Mg2Al2Ge3Te3O20 (space group Cmm2), temperature: 300, grain: 20 by Boltzmann equation in PET-MAD, on a structure that the potential relaxed and DFT didn't → relative coherence contribution to the lattice thermal conductivity at 300 K (BTE, machine-learned potential) 3.03 %, 4ph share of the total scattering rate of heat-carrying phonons at 300 K (phonon BTE with an ML potential) 3.1 %, Λ_50 at 300 K (phonon BTE, MLIP) 78.0 nm, lattice contribution to the a-axis thermal conductivity at 300 K (MLFF + BTE) 18.64 W/m·K, lattice thermal conductivity along the b axis at 300 K from the Boltzmann transport equation with a machine-learning potential 18.55 W/m·K, c-axis lattice thermal conductivity at 300 K from the Boltzmann transport equation with a machine-learned potential 18.66 W/m·K
orthorhombic rhodium vanadate (space group Cmcm), temperature: 300, grain: 50 by Boltzmann equation in PET-MAD, on a structure that the potential relaxed and DFT didn't → relative coherence contribution to the lattice thermal conductivity at 300 K (BTE, machine-learned potential) 0.63 %, 4ph share of the total scattering rate of heat-carrying phonons at 300 K (phonon BTE with an ML potential) 4.6 %, Λ_50 at 300 K (phonon BTE, MLIP) 101.1 nm, lattice contribution to the a-axis thermal conductivity at 300 K (MLFF + BTE) 24.30 W/m·K, lattice thermal conductivity along the b axis at 300 K from the Boltzmann transport equation with a machine-learning potential 22.46 W/m·K, c-axis lattice thermal conductivity at 300 K from the Boltzmann transport equation with a machine-learned potential 33.56 W/m·K
triclinic La3CI6 (space group P-1), temperature: 300 by Boltzmann equation in PET-MAD, on a structure that the potential relaxed and DFT didn't → relative coherence contribution to the lattice thermal conductivity at 300 K (BTE, machine-learned potential) 24.14 %, 4ph share of the total scattering rate of heat-carrying phonons at 300 K (phonon BTE with an ML potential) 18.4 %, Λ_50 at 300 K (phonon BTE, MLIP) 14.4 nm, lattice contribution to the a-axis thermal conductivity at 300 K (MLFF + BTE) 0.25 W/m·K, lattice thermal conductivity along the b axis at 300 K from the Boltzmann transport equation with a machine-learning potential 0.22 W/m·K, c-axis lattice thermal conductivity at 300 K from the Boltzmann transport equation with a machine-learned potential 0.23 W/m·K
CaPd3O4 (space group Pm-3n), temperature: 300 by Boltzmann equation in PET-MAD, on a structure that the potential relaxed and DFT didn't → relative coherence contribution to the lattice thermal conductivity at 300 K (BTE, machine-learned potential) 4.00 %, 4ph share of the total scattering rate of heat-carrying phonons at 300 K (phonon BTE with an ML potential) 10.0 %, Λ_50 at 300 K (phonon BTE, MLIP) 33.8 nm, lattice contribution to the a-axis thermal conductivity at 300 K (MLFF + BTE) 11.14 W/m·K, lattice thermal conductivity along the b axis at 300 K from the Boltzmann transport equation with a machine-learning potential 11.14 W/m·K, c-axis lattice thermal conductivity at 300 K from the Boltzmann transport equation with a machine-learned potential 11.14 W/m·K
rhombohedral gadolinium(III) oxide (space group R-3c), temperature: 300 by Boltzmann equation in PET-OMat, on a structure that the potential relaxed and DFT didn't → relative coherence contribution to the lattice thermal conductivity at 300 K (BTE, machine-learned potential) 3.96 %, 4ph share of the total scattering rate of heat-carrying phonons at 300 K (phonon BTE with an ML potential) 4.7 %, Λ_50 at 300 K (phonon BTE, MLIP) 70.2 nm, lattice contribution to the a-axis thermal conductivity at 300 K (MLFF + BTE) 8.61 W/m·K, lattice thermal conductivity along the b axis at 300 K from the Boltzmann transport equation with a machine-learning potential 8.61 W/m·K, c-axis lattice thermal conductivity at 300 K from the Boltzmann transport equation with a machine-learned potential 7.78 W/m·K [experiment: Gd2O3 (Ia-3): thermal conductivity = 0.1 W/(cm K)]
rhombohedral Hg3TeO6 (space group R-3), temperature: 300 by Boltzmann equation in PET-MAD, on a structure that the potential relaxed and DFT didn't → relative coherence contribution to the lattice thermal conductivity at 300 K (BTE, machine-learned potential) 4.67 %, 4ph share of the total scattering rate of heat-carrying phonons at 300 K (phonon BTE with an ML potential) 18.6 %, Λ_50 at 300 K (phonon BTE, MLIP) 15.2 nm, lattice contribution to the a-axis thermal conductivity at 300 K (MLFF + BTE) 4.80 W/m·K, lattice thermal conductivity along the b axis at 300 K from the Boltzmann transport equation with a machine-learning potential 4.80 W/m·K, c-axis lattice thermal conductivity at 300 K from the Boltzmann transport equation with a machine-learned potential 3.69 W/m·K
tetragonal SnIn2ZnP4 (space group P-42m), temperature: 300 by Boltzmann equation in PET-MAD, on a structure that the potential relaxed and DFT didn't → relative coherence contribution to the lattice thermal conductivity at 300 K (BTE, machine-learned potential) 0.12 %, 4ph share of the total scattering rate of heat-carrying phonons at 300 K (phonon BTE with an ML potential) 20.9 %, Λ_50 at 300 K (phonon BTE, MLIP) 395.7 nm, lattice contribution to the a-axis thermal conductivity at 300 K (MLFF + BTE) 40.44 W/m·K, lattice thermal conductivity along the b axis at 300 K from the Boltzmann transport equation with a machine-learning potential 40.44 W/m·K, c-axis lattice thermal conductivity at 300 K from the Boltzmann transport equation with a machine-learned potential 42.53 W/m·K
orthorhombic PtCuO2 (space group Pmna), temperature: 300 by Boltzmann equation in PET-MAD, on a structure that the potential relaxed and DFT didn't → relative coherence contribution to the lattice thermal conductivity at 300 K (BTE, machine-learned potential) 0.58 %, 4ph share of the total scattering rate of heat-carrying phonons at 300 K (phonon BTE with an ML potential) 14.6 %, Λ_50 at 300 K (phonon BTE, MLIP) 105.8 nm, lattice contribution to the a-axis thermal conductivity at 300 K (MLFF + BTE) 31.75 W/m·K, lattice thermal conductivity along the b axis at 300 K from the Boltzmann transport equation with a machine-learning potential 19.35 W/m·K, c-axis lattice thermal conductivity at 300 K from the Boltzmann transport equation with a machine-learned potential 27.15 W/m·K
cubic lanthanum stannate (space group Fd-3m), temperature: 300 by Boltzmann equation in PET-MAD, on a structure that the potential relaxed and DFT didn't → relative coherence contribution to the lattice thermal conductivity at 300 K (BTE, machine-learned potential) 7.42 %, 4ph share of the total scattering rate of heat-carrying phonons at 300 K (phonon BTE with an ML potential) 6.1 %, Λ_50 at 300 K (phonon BTE, MLIP) 64.3 nm, lattice contribution to the a-axis thermal conductivity at 300 K (MLFF + BTE) 6.20 W/m·K, lattice thermal conductivity along the b axis at 300 K from the Boltzmann transport equation with a machine-learning potential 6.20 W/m·K, c-axis lattice thermal conductivity at 300 K from the Boltzmann transport equation with a machine-learned potential 6.20 W/m·K
orthorhombic Fe2Mg2Te2O9 (space group Pbam), temperature: 300 by Boltzmann equation in PET-OMat, on a structure that the potential relaxed and DFT didn't → relative coherence contribution to the lattice thermal conductivity at 300 K (BTE, machine-learned potential) 20.00 %, 4ph share of the total scattering rate of heat-carrying phonons at 300 K (phonon BTE with an ML potential) 12.0 %, Λ_50 at 300 K (phonon BTE, MLIP) 9.3 nm, lattice contribution to the a-axis thermal conductivity at 300 K (MLFF + BTE) 2.16 W/m·K, lattice thermal conductivity along the b axis at 300 K from the Boltzmann transport equation with a machine-learning potential 1.95 W/m·K, c-axis lattice thermal conductivity at 300 K from the Boltzmann transport equation with a machine-learned potential 2.50 W/m·K
tetragonal BeCa2N2 (space group I4/mmm), temperature: 300 by Boltzmann equation in PET-MAD, on a structure that the potential relaxed and DFT didn't → relative coherence contribution to the lattice thermal conductivity at 300 K (BTE, machine-learned potential) 1.28 %, 4ph share of the total scattering rate of heat-carrying phonons at 300 K (phonon BTE with an ML potential) 9.1 %, Λ_50 at 300 K (phonon BTE, MLIP) 26.5 nm, lattice contribution to the a-axis thermal conductivity at 300 K (MLFF + BTE) 15.00 W/m·K, lattice thermal conductivity along the b axis at 300 K from the Boltzmann transport equation with a machine-learning potential 15.00 W/m·K, c-axis lattice thermal conductivity at 300 K from the Boltzmann transport equation with a machine-learned potential 12.42 W/m·K
Be4TeO7 (space group P63mc), temperature: 300 by Boltzmann equation in PET-MAD, on a structure that the potential relaxed and DFT didn't → relative coherence contribution to the lattice thermal conductivity at 300 K (BTE, machine-learned potential) 0.55 %, 4ph share of the total scattering rate of heat-carrying phonons at 300 K (phonon BTE with an ML potential) 2.2 %, Λ_50 at 300 K (phonon BTE, MLIP) 194.8 nm, lattice contribution to the a-axis thermal conductivity at 300 K (MLFF + BTE) 60.76 W/m·K, lattice thermal conductivity along the b axis at 300 K from the Boltzmann transport equation with a machine-learning potential 60.76 W/m·K, c-axis lattice thermal conductivity at 300 K from the Boltzmann transport equation with a machine-learned potential 48.34 W/m·K
TaIrGe (space group F-43m), temperature: 300, grain: 20 by Boltzmann equation in PET-MAD, on a structure that the potential relaxed and DFT didn't → relative coherence contribution to the lattice thermal conductivity at 300 K (BTE, machine-learned potential) 0.44 %, 4ph share of the total scattering rate of heat-carrying phonons at 300 K (phonon BTE with an ML potential) 3.3 %, Λ_50 at 300 K (phonon BTE, MLIP) 63.1 nm, lattice contribution to the a-axis thermal conductivity at 300 K (MLFF + BTE) 30.23 W/m·K, lattice thermal conductivity along the b axis at 300 K from the Boltzmann transport equation with a machine-learning potential 30.23 W/m·K, c-axis lattice thermal conductivity at 300 K from the Boltzmann transport equation with a machine-learned potential 30.23 W/m·K
orthorhombic samarium orthoaluminate (space group Pnma), temperature: 300 by Boltzmann equation in PET-OMat, on a structure that the potential relaxed and DFT didn't → relative coherence contribution to the lattice thermal conductivity at 300 K (BTE, machine-learned potential) 8.58 %, 4ph share of the total scattering rate of heat-carrying phonons at 300 K (phonon BTE with an ML potential) 3.8 %, Λ_50 at 300 K (phonon BTE, MLIP) 55.2 nm, lattice contribution to the a-axis thermal conductivity at 300 K (MLFF + BTE) 7.12 W/m·K, lattice thermal conductivity along the b axis at 300 K from the Boltzmann transport equation with a machine-learning potential 8.11 W/m·K, c-axis lattice thermal conductivity at 300 K from the Boltzmann transport equation with a machine-learned potential 9.43 W/m·K
Cd6SnO8 (space group Fm-3m), temperature: 300 by Boltzmann equation in PET-MAD, on a structure that the potential relaxed and DFT didn't → relative coherence contribution to the lattice thermal conductivity at 300 K (BTE, machine-learned potential) 8.77 %, 4ph share of the total scattering rate of heat-carrying phonons at 300 K (phonon BTE with an ML potential) 4.9 %, Λ_50 at 300 K (phonon BTE, MLIP) 44.8 nm, lattice contribution to the a-axis thermal conductivity at 300 K (MLFF + BTE) 5.07 W/m·K, lattice thermal conductivity along the b axis at 300 K from the Boltzmann transport equation with a machine-learning potential 5.07 W/m·K, c-axis lattice thermal conductivity at 300 K from the Boltzmann transport equation with a machine-learned potential 5.07 W/m·K
trigonal HgAs2O6 (space group P-31m), temperature: 300, grain: 50 by Boltzmann equation in PET-MAD, on a structure that the potential relaxed and DFT didn't → relative coherence contribution to the lattice thermal conductivity at 300 K (BTE, machine-learned potential) 4.40 %, 4ph share of the total scattering rate of heat-carrying phonons at 300 K (phonon BTE with an ML potential) 5.3 %, Λ_50 at 300 K (phonon BTE, MLIP) 11.3 nm, lattice contribution to the a-axis thermal conductivity at 300 K (MLFF + BTE) 10.43 W/m·K, lattice thermal conductivity along the b axis at 300 K from the Boltzmann transport equation with a machine-learning potential 10.43 W/m·K, c-axis lattice thermal conductivity at 300 K from the Boltzmann transport equation with a machine-learned potential 3.47 W/m·K
orthorhombic PdCuO2 (space group Pmmm), temperature: 300 by Boltzmann equation in PET-MAD, on a structure that the potential relaxed and DFT didn't → relative coherence contribution to the lattice thermal conductivity at 300 K (BTE, machine-learned potential) 0.00 %, 4ph share of the total scattering rate of heat-carrying phonons at 300 K (phonon BTE with an ML potential) 10.0 %, Λ_50 at 300 K (phonon BTE, MLIP) 66.8 nm, lattice contribution to the a-axis thermal conductivity at 300 K (MLFF + BTE) 54.76 W/m·K, lattice thermal conductivity along the b axis at 300 K from the Boltzmann transport equation with a machine-learning potential 30.82 W/m·K, c-axis lattice thermal conductivity at 300 K from the Boltzmann transport equation with a machine-learned potential 34.27 W/m·K
tetragonal CuCsO (space group I4/mmm), temperature: 300 by Boltzmann equation in PET-MAD, on a structure that the potential relaxed and DFT didn't → relative coherence contribution to the lattice thermal conductivity at 300 K (BTE, machine-learned potential) 12.39 %, 4ph share of the total scattering rate of heat-carrying phonons at 300 K (phonon BTE with an ML potential) 12.9 %, Λ_50 at 300 K (phonon BTE, MLIP) 13.6 nm, lattice contribution to the a-axis thermal conductivity at 300 K (MLFF + BTE) 1.07 W/m·K, lattice thermal conductivity along the b axis at 300 K from the Boltzmann transport equation with a machine-learning potential 1.07 W/m·K, c-axis lattice thermal conductivity at 300 K from the Boltzmann transport equation with a machine-learned potential 1.36 W/m·K
orthorhombic TmCaNaS3 (space group Imm2), temperature: 300 by Boltzmann equation in PET-OMat, on a structure that the potential relaxed and DFT didn't → relative coherence contribution to the lattice thermal conductivity at 300 K (BTE, machine-learned potential) 4.17 %, 4ph share of the total scattering rate of heat-carrying phonons at 300 K (phonon BTE with an ML potential) 11.2 %, Λ_50 at 300 K (phonon BTE, MLIP) 31.9 nm, lattice contribution to the a-axis thermal conductivity at 300 K (MLFF + BTE) 4.38 W/m·K, lattice thermal conductivity along the b axis at 300 K from the Boltzmann transport equation with a machine-learning potential 5.87 W/m·K, c-axis lattice thermal conductivity at 300 K from the Boltzmann transport equation with a machine-learned potential 2.53 W/m·K
tetragonal Hg3CuO4 (space group P-4), temperature: 300 by Boltzmann equation in PET-OMat, on a structure that the potential relaxed and DFT didn't → relative coherence contribution to the lattice thermal conductivity at 300 K (BTE, machine-learned potential) 47.00 %, 4ph share of the total scattering rate of heat-carrying phonons at 300 K (phonon BTE with an ML potential) 19.0 %, Λ_50 at 300 K (phonon BTE, MLIP) 4.6 nm, lattice contribution to the a-axis thermal conductivity at 300 K (MLFF + BTE) 0.96 W/m·K, lattice thermal conductivity along the b axis at 300 K from the Boltzmann transport equation with a machine-learning potential 0.96 W/m·K, c-axis lattice thermal conductivity at 300 K from the Boltzmann transport equation with a machine-learned potential 0.60 W/m·K
rhombohedral AlCoO3 (space group R-3), temperature: 300 by Boltzmann equation in PET-MAD, on a structure that the potential relaxed and DFT didn't → relative coherence contribution to the lattice thermal conductivity at 300 K (BTE, machine-learned potential) 0.70 %, 4ph share of the total scattering rate of heat-carrying phonons at 300 K (phonon BTE with an ML potential) 2.2 %, Λ_50 at 300 K (phonon BTE, MLIP) 65.9 nm, lattice contribution to the a-axis thermal conductivity at 300 K (MLFF + BTE) 36.15 W/m·K, lattice thermal conductivity along the b axis at 300 K from the Boltzmann transport equation with a machine-learning potential 36.15 W/m·K, c-axis lattice thermal conductivity at 300 K from the Boltzmann transport equation with a machine-learned potential 34.17 W/m·K
hexagonal lithium niobite (space group P6_3/mmc), temperature: 300, grain: 20 by Boltzmann equation in PET-MAD, on a structure that the potential relaxed and DFT didn't → relative coherence contribution to the lattice thermal conductivity at 300 K (BTE, machine-learned potential) 1.27 %, 4ph share of the total scattering rate of heat-carrying phonons at 300 K (phonon BTE with an ML potential) 12.7 %, Λ_50 at 300 K (phonon BTE, MLIP) 16.8 nm, lattice contribution to the a-axis thermal conductivity at 300 K (MLFF + BTE) 17.83 W/m·K, lattice thermal conductivity along the b axis at 300 K from the Boltzmann transport equation with a machine-learning potential 17.83 W/m·K, c-axis lattice thermal conductivity at 300 K from the Boltzmann transport equation with a machine-learned potential 4.71 W/m·K
rhombohedral LaSiTe3 (space group R-3), temperature: 300 by Boltzmann equation in PET-MAD, on a structure that the potential relaxed and DFT didn't → relative coherence contribution to the lattice thermal conductivity at 300 K (BTE, machine-learned potential) 7.05 %, 4ph share of the total scattering rate of heat-carrying phonons at 300 K (phonon BTE with an ML potential) 8.8 %, Λ_50 at 300 K (phonon BTE, MLIP) 24.2 nm, lattice contribution to the a-axis thermal conductivity at 300 K (MLFF + BTE) 1.80 W/m·K, lattice thermal conductivity along the b axis at 300 K from the Boltzmann transport equation with a machine-learning potential 1.80 W/m·K, c-axis lattice thermal conductivity at 300 K from the Boltzmann transport equation with a machine-learned potential 0.39 W/m·K
monoclinic SnAuHgRbTe4 (space group C2), temperature: 300 by Boltzmann equation in PET-MAD, on a structure that the potential relaxed and DFT didn't → relative coherence contribution to the lattice thermal conductivity at 300 K (BTE, machine-learned potential) 22.18 %, 4ph share of the total scattering rate of heat-carrying phonons at 300 K (phonon BTE with an ML potential) 17.9 %, Λ_50 at 300 K (phonon BTE, MLIP) 11.5 nm, lattice contribution to the a-axis thermal conductivity at 300 K (MLFF + BTE) 0.58 W/m·K, lattice thermal conductivity along the b axis at 300 K from the Boltzmann transport equation with a machine-learning potential 0.27 W/m·K, c-axis lattice thermal conductivity at 300 K from the Boltzmann transport equation with a machine-learned potential 0.25 W/m·K
trigonal tin(IV) sulfide (space group P-3m1), temperature: 300 by Boltzmann equation in PET-MAD, on a structure that the potential relaxed and DFT didn't → relative coherence contribution to the lattice thermal conductivity at 300 K (BTE, machine-learned potential) 1.00 %, 4ph share of the total scattering rate of heat-carrying phonons at 300 K (phonon BTE with an ML potential) 4.0 %, Λ_50 at 300 K (phonon BTE, MLIP) 48.6 nm, lattice contribution to the a-axis thermal conductivity at 300 K (MLFF + BTE) 14.88 W/m·K, lattice thermal conductivity along the b axis at 300 K from the Boltzmann transport equation with a machine-learning potential 14.88 W/m·K, c-axis lattice thermal conductivity at 300 K from the Boltzmann transport equation with a machine-learned potential 0.41 W/m·K
trigonal ThLaAsO2 (space group P3m1), temperature: 300 by Boltzmann equation in PET-MAD, on a structure that the potential relaxed and DFT didn't → relative coherence contribution to the lattice thermal conductivity at 300 K (BTE, machine-learned potential) 1.26 %, 4ph share of the total scattering rate of heat-carrying phonons at 300 K (phonon BTE with an ML potential) 4.7 %, Λ_50 at 300 K (phonon BTE, MLIP) 41.5 nm, lattice contribution to the a-axis thermal conductivity at 300 K (MLFF + BTE) 6.52 W/m·K, lattice thermal conductivity along the b axis at 300 K from the Boltzmann transport equation with a machine-learning potential 6.52 W/m·K, c-axis lattice thermal conductivity at 300 K from the Boltzmann transport equation with a machine-learned potential 6.32 W/m·K
rocksalt lanthanum phosphide (space group Fm-3m), temperature: 300 by Boltzmann equation in PET-OMat, on a structure that the potential relaxed and DFT didn't → relative coherence contribution to the lattice thermal conductivity at 300 K (BTE, machine-learned potential) 1.00 %, 4ph share of the total scattering rate of heat-carrying phonons at 300 K (phonon BTE with an ML potential) 8.0 %, Λ_50 at 300 K (phonon BTE, MLIP) 40.4 nm, lattice contribution to the a-axis thermal conductivity at 300 K (MLFF + BTE) 11.08 W/m·K, lattice thermal conductivity along the b axis at 300 K from the Boltzmann transport equation with a machine-learning potential 11.08 W/m·K, c-axis lattice thermal conductivity at 300 K from the Boltzmann transport equation with a machine-learned potential 11.08 W/m·K
gamma-trizinc bis(orthophosphate), temperature: 300 by Boltzmann equation in PET-MAD, on a structure that the potential relaxed and DFT didn't → relative coherence contribution to the lattice thermal conductivity at 300 K (BTE, machine-learned potential) 32.00 %, 4ph share of the total scattering rate of heat-carrying phonons at 300 K (phonon BTE with an ML potential) 20.0 %, Λ_50 at 300 K (phonon BTE, MLIP) 3.8 nm, lattice contribution to the a-axis thermal conductivity at 300 K (MLFF + BTE) 1.41 W/m·K, lattice thermal conductivity along the b axis at 300 K from the Boltzmann transport equation with a machine-learning potential 0.91 W/m·K, c-axis lattice thermal conductivity at 300 K from the Boltzmann transport equation with a machine-learned potential 1.47 W/m·K
cubic Ga3InAs4 (space group P-43m), temperature: 300 by Boltzmann equation in PET-MAD, on a structure that the potential relaxed and DFT didn't → relative coherence contribution to the lattice thermal conductivity at 300 K (BTE, machine-learned potential) 0.99 %, 4ph share of the total scattering rate of heat-carrying phonons at 300 K (phonon BTE with an ML potential) 11.7 %, Λ_50 at 300 K (phonon BTE, MLIP) 180.2 nm, lattice contribution to the a-axis thermal conductivity at 300 K (MLFF + BTE) 21.04 W/m·K, lattice thermal conductivity along the b axis at 300 K from the Boltzmann transport equation with a machine-learning potential 21.04 W/m·K, c-axis lattice thermal conductivity at 300 K from the Boltzmann transport equation with a machine-learned potential 21.04 W/m·K
Hg2SnP2Se (space group I-4m2), temperature: 300 by Boltzmann equation in PET-MAD, on a structure that the potential relaxed and DFT didn't → relative coherence contribution to the lattice thermal conductivity at 300 K (BTE, machine-learned potential) 2.63 %, 4ph share of the total scattering rate of heat-carrying phonons at 300 K (phonon BTE with an ML potential) 34.6 %, Λ_50 at 300 K (phonon BTE, MLIP) 27.1 nm, lattice contribution to the a-axis thermal conductivity at 300 K (MLFF + BTE) 2.79 W/m·K, lattice thermal conductivity along the b axis at 300 K from the Boltzmann transport equation with a machine-learning potential 2.79 W/m·K, c-axis lattice thermal conductivity at 300 K from the Boltzmann transport equation with a machine-learned potential 1.32 W/m·K
monoclinic AuAgAs2Te2 (space group P2_1/c), temperature: 300 by Boltzmann equation in PET-MAD, on a structure that the potential relaxed and DFT didn't → relative coherence contribution to the lattice thermal conductivity at 300 K (BTE, machine-learned potential) 13.09 %, 4ph share of the total scattering rate of heat-carrying phonons at 300 K (phonon BTE with an ML potential) 17.4 %, Λ_50 at 300 K (phonon BTE, MLIP) 18.2 nm, lattice contribution to the a-axis thermal conductivity at 300 K (MLFF + BTE) 1.02 W/m·K, lattice thermal conductivity along the b axis at 300 K from the Boltzmann transport equation with a machine-learning potential 0.57 W/m·K, c-axis lattice thermal conductivity at 300 K from the Boltzmann transport equation with a machine-learned potential 1.13 W/m·K
monoclinic SnGaCuTe4 (space group Pc), temperature: 300 by Boltzmann equation in PET-MAD, on a structure that the potential relaxed and DFT didn't → relative coherence contribution to the lattice thermal conductivity at 300 K (BTE, machine-learned potential) 1.27 %, 4ph share of the total scattering rate of heat-carrying phonons at 300 K (phonon BTE with an ML potential) 9.9 %, Λ_50 at 300 K (phonon BTE, MLIP) 101.3 nm, lattice contribution to the a-axis thermal conductivity at 300 K (MLFF + BTE) 3.51 W/m·K, lattice thermal conductivity along the b axis at 300 K from the Boltzmann transport equation with a machine-learning potential 3.71 W/m·K, c-axis lattice thermal conductivity at 300 K from the Boltzmann transport equation with a machine-learned potential 4.61 W/m·K